First-principles data

3C-carborundum, +5.4% shear strain between [001] and [110]
functional: GGA-PBEsol
electron effective mass: 0.29 mₑ
observed: unstrained SiC (zincblende, F-43m): electron mass = 0.31 m_e

MgCaK$_2$F$_6$ [Fm$\bar{3}$m]
functional: r²SCAN
electron effective mass: 0.54 mₑ

GaAlN2 [R3m], +1.6% biaxial strain in the (0001) plane
functional: GGA-PBEsol
electron effective mass: 0.21 mₑ

rock-salt SrO [Fm-3m], -1% biaxial strain in the (111) plane
functional: GLLB-SC
electron effective mass: 0.57 mₑ
observed: unstrained SrO (Fm-3m): electron mass = 0.77 m_e (polaron, Hall mobility)

BN [F-43m], +2% biaxial strain in the (001) plane, other dimensions held
functional: non-SCC DFTB (tight binding)
electron effective mass: 0.58 mₑ

ScTaO4 [I-4m2]
functional: r²SCAN
remark: doubtful
electron effective mass: 0.52 mₑ

ordered Sc$_{0.5}$In$_{0.5}$N [R$\bar{3}$m]
functional: GGA-PBE
electron effective mass: 0.42 mₑ

CdBeSSe [P3m1], -2.25% biaxial strain in the (0001) plane, other dimensions held
functional: GGA-PBEsol
electron effective mass: 0.15 mₑ

magnesium germanium nitride [P3m1], -1.5% biaxial strain in the (0001) plane
functional: PBE+D3
remark: doubtful: the gap is so narrow that the bands may be inverted
electron effective mass: 0.12 mₑ

cubic barium metastannate, at 10 GPa
functional: PBE+D3(BJ)+SOC
electron effective mass: 0.16 mₑ
observed: BaSnO3 (cubic perovskite, Pm-3m): electron mass = 0.19 m_e (film, 1.6e+19 carriers per cm³, at or below this carrier density)

CaZn2As2 [P-3m1], at 6 GPa
functional: r²SCAN
electron effective mass: 0.30 mₑ

antifluorite dilithium selenide [Fm$\bar{3}$m]
functional: RPBE
electron effective mass: 0.38 mₑ

octalithium plumbate [R$\bar{3}$]
functional: GGA-PBEsol
electron effective mass: 0.66 mₑ

aluminium antimonide, +2.25% uniaxial strain along [111]
functional: PBE+D3(BJ)
remark: doubtful
electron effective mass: 0.33 mₑ
observed: unstrained AlSb (F-43m): electron mass = 0.3 m_e (mean value)

cristobalite-like germanium(IV) selenide [I$\bar{4}$2d]
functional: GGA-PBEsol
electron effective mass: 0.55 mₑ

ordered AlP$_{0.5}$As$_{0.5}$ [P$\bar{4}$m2], +2% biaxial strain in the (001) plane
functional: GGA-PBE
remark: doubtful
electron effective mass: 0.29 mₑ